First-principles data

| compound | space group | system | method | remark | result | measured |
|---|---|---|---|---|---|---|
| Ti2N2Se | C2/m, No. 12 | - | GGA-PBEsol | - | computed bandgap 0.00 eV | - |
| RbCu2VS4 | Ama2, No. 40 | substitutional thallium on the rubidium site, 1 in 4 | PET-OMat-S (machine-learned potential) | - | substitution energy E_sub 1.81 eV | - |
| 2H-tantalum(IV) selenide | - | substitutional lead on the tantalum site, 12.5% Pb | r2SCAN+D3(BJ) | doubtful: the cells may differ in a second way, such as a distortion that only some of them made, so their differences needn't come from the stated change | average DOS within approximately ±0.4 eV of the Fermi level 0.568 states/eV per atom | - |
| ScCrO4 | I41/amd | (110) surface, 4.8 Å film | r2SCAN meta-GGA | - | mean nearest-neighbour distance 1.750 Å; distance between the top and bottom atomic planes of the slab 4.393 Å; minimum atomic pair distance r_min 1.649 Å | - |
| HfGeO4 (hafnium germanate) | I4_1/amd, No. 141 | - | HSE06 hybrid DFT | - | average electron effective mass 0.46 mₑ | - |
| IrBi2 | C2/m | (001) surface, 17.5 Å film | GGA-PBEsol | - | work function φ 3.95 eV | - |
| SrAu2Ag2 | I4/mmm, No. 139 | - | vdW-DF3-opt2 | - | computed bandgap 0.00 eV | - |
| perovskite barium metastannate | - | neutral copper in an interstitial position, 40-atom cell | AM05 | - | computed largest E_g near the Fermi energy 0.475 eV; computed E_LUMO − E_HOMO 0.000 eV | undoped BaSnO3 (perovskite, Pm-3m): band gap = 3.1 eV |
| CaBiS2Cl | C2/m | (100) surface, 6.6 Å film | GGA-PBEsol | - | E_vac − E_CBM 3.95 eV | - |
| Hf2Bi3Sb3 | Cm, No. 8 | - | r2SCAN meta-GGA | - | average distance between Bi and its 3 nearest neighbours 3.081 Å; average distance between Sb and its 3 nearest neighbours 3.031 Å | - |
| ordered In0.125Ga0.875P0.25As0.75 | P1, No. 1 | neutral arsenic vacancy (site 1 of 6), 32-atom cell | HSE06 hybrid DFT | - | computed E_LUMO − E_HOMO 0.000 eV | - |
| MgNi4P2 | R-3m | (11-20) surface, 9.4 Å film | r2SCAN+rVV10 | - | E_surf 1.76 J m⁻² | - |
| InGa7P7As | Cm | neutral As interstitial, 32-atom cell | HSE06 hybrid DFT | - | displacement d_max of the most displaced host atom 0.824 Å | - |
| Fe2Co2PtNi | P-3m1, No. 164 | (11-20) slab, 8.1 Å film | DFT-LDA | - | work function φ 5.07 eV | - |
| IrRh2Al8 | P1, No. 1 | neutral antisite rhodium on the aluminum sublattice (site 8 of 8), 33-atom cell | r2SCAN meta-GGA | - | average outward breathing displacement of the defect's nearest neighbours -0.081 Å; displacement d_max of the most displaced host atom 0.512 Å | - |
| SrHfO3 (strontium hafnium oxide) | P4/mbm, No. 127 | - | r2SCAN meta-GGA | - | onset of the high-absorption region (α ≥ 10/μm) 5.221 eV; reflectance at 589 nm 11.78 %; index of refraction at 589 nm 2.045; 589 nm extinction coefficient 0.000; index of refraction at 193 nm 2.610; 193 nm extinction coefficient 0.697 | - |